Computed values

[r2SCAN + a Boltzmann size-effect model] Au (Fm-3m), (111) top surface, current along [10-1], single crystal with fully diffuse surfaces: film resistivity ρ at t = 5 nm, T = 295 K = 8.15 micro-ohm cm, film resistivity ρ at t = 10 nm, T = 295 K = 5.76 micro-ohm cm, film resistivity ρ at t = 20 nm, T = 295 K = 4.42 micro-ohm cm
[transition-state theory on optB88-vdW//r2SCAN+rVV10 (no better than guessing on published processes)] clean Ru(0001) vs. amorphous SiO2 with 4.1 OH/nm², initial uptake of MoCl5 after the inhibitor aniline (100 Pa; a layer with a one-molecule gap in each cell wherever it stays), precursor at 10 Pa (remark: r2SCAN+rVV10 missed its lab check on sticking probabilities; first steps on ideal surfaces, not a film's selectivity; one patch of a glass that a learned potential made; the slab has a lower form; this approach missed its lab check on selectivity; uptake on Ru(0001) may be too high; uptake on SiO2 may be too low): log10 of the uptake rate ratio of Ru(0001) to SiO2 at 250 °C = 0.0, log10 of the uptake rate ratio of Ru(0001) to SiO2 at 400 °C = 0.4, log10 of the uptake rate ratio of Ru(0001) to SiO2 at 550 °C = 1.0
[optB88-vdW//rev-vdW-DF2] adsorbed hydrogen atom on a rhodium (111) surface already carrying 2.5 cyclopentadienyl ligands per square nanometer, 1.57 nm² cell (remark: the same calculation in rev-vdW-DF2 missed its lab check on clean surfaces; the clean surface's cell may differ in width): ΔΔE_ads vs. clean surface (positive = weaker binding) = 0.07 eV
[ωB97M-V//PBE0-D3(BJ)] gas-phase reaction Ge(NEtMe)4 → GeH(NEtMe)3 + MeN=CHMe (remark: not checked against measurements): one-step enthalpic barrier at 298 K = 293.4 kJ mol⁻¹, single-step barrier height in Gibbs free energy at 298 K and 1 bar = 292 kJ mol⁻¹, single-step barrier height in Gibbs free energy at 500 K and 1 bar = 291 kJ mol⁻¹, single-step barrier height in Gibbs free energy at 700 K and 1 bar = 289 kJ mol⁻¹
[HSE06-D3(BJ)//r2SCAN+rVV10] Si(100)-(2×1), with one H on each dimer atom, reaction Si-H* + MoO2Cl2 → Si-Cl* + MoHO2Cl at a full inhibitor layer of butylphosphonic acid (bound by BuPO3H2 + H* → PC4H10O3* + H2; 5.1 per nm²), 1.18 nm² cell (remark: not checked against measurements; a higher saddle may lie on the way; from a constrained structure, not a true saddle; the true top may be higher): ΔE‡ relative to the separated reactants = 1.75 eV, energy barrier with respect to the adsorbed state = 2.14 eV, transition-state energy difference between the inhibited and uninhibited surfaces (inhibited − uninhibited, each at its best site) = 1.44 eV
[harmonic transition-state theory on optB88-vdW//rev-vdW-DF2] reaction Ti(CH3CH(CH3)O)(CH3C(CH3)O)* → Ti(CH3CH(CH3)O)* + CH3C(CH3)O* on Al-terminated Al3Ti(110) (remark: the same calculation in rev-vdW-DF2 missed its lab check on barriers; the saddle has no imaginary mode on a rigid slab): log10 of the reverse reaction rate per site in s⁻¹ at unit coverages and 300 °C = 9.8
[transition-state theory on r2SCAN+rVV10] model native oxide of Cu: Cu2O(100), bridging OH coverage 5.6 per nm², reaction C6H6N* + H2O → aniline + OH* at a full inhibitor layer of aniline (bound by aniline + OH* → C6H6N* + H2O; 4.2 per nm²), 1.43 nm² cell, gas at 10 Pa (remark: this method missed its lab check on layers' densities and losses; a higher saddle may lie on the way; an unconfirmed saddle; the top comes before the co-reactant splits; with estimated vibrations): activation energy for reaction out of the adsorbed state from the Arrhenius equation at 250 °C = 1.33 eV, log10(A / s⁻¹) for the reaction from the adsorbed state at 250 °C = 14.6, log10 k_fwd (k_fwd in s⁻¹, adsorbed reactant) at 250 °C = 1.9, log10 γ (γ = reaction probability per collision) at 250 °C = -11.2
[r2SCAN with semicore states] a-In–Ga–Zn–O with cation ratio In:Ga:Zn = 1:1:2, Zn atom (bonded to 5 O at 1.95 to 2.44 Å), defect-free, quenched sample 1 (remark: such values missed their lab check; a learned potential made the glass): zinc-67 quadrupolar coupling C_Q = -20.8 MHz
[r2SCAN + Boltzmann transport with a constant mean free path] Rh4Pb5 (Fmmm), r2SCAN structure, axes a < b < c (remark: this method missed its lab check): single-band carrier concentration at 295 K from the absolute value of the mean R_H = 1.83 ×10²² cm⁻³, μ_H/λ at 295 K (mean free path λ in nm) = 1.28 cm²/Vs
[r2SCAN-D4//ωB97X-D3(BJ)] the gas-phase dissociative ionization e⁻ + ZnMe(NMe2) → ZnMe + NMe2⁺ + 2 e⁻ (remark: not checked against measurements; a ground state's spin is unsure; the ion is taken intact, though it has a lower isomer): thermodynamic threshold energy at 0 K = 11.36 eV
[HSE06 on r2SCAN geometries] amorphous In-Ga-O with In:Ga = 1:2, In atom (with a share of the trapped electrons; neighbours O at 2.10, 2.17, 2.18, 2.23 and 2.38 Å; nearest metal Ga at 3.06 Å; 2.55 Å from the defect) at interstitial H (charge -1; as a hydroxyl; nearest metals Ga at 2.5 Å, In at 2.6 Å, Ga at 2.7 Å, In at 2.7 Å and In at 3.5 Å) (remark: such values missed their lab check, which had only other elements; a learned potential made the glass; metals trap two of the electrons, and in HSE06 such forms are almost never as stable as charge +1; includes a lasting rearrangement of the glass): QCC C_Q for In-115 = -156 MHz, quadrupolar asymmetry parameter η_Q = 0.70
[r2SCAN] Pca2₁ Hf0.5Zr0.5O2 with Y on 12.5% and Ta on 12.5% of the cation sites, stress-free, one quasi-random Hf12Zr12Y4Ta4O64 cell (remark: not checked against measurements): mean optical dielectric constant = 4.87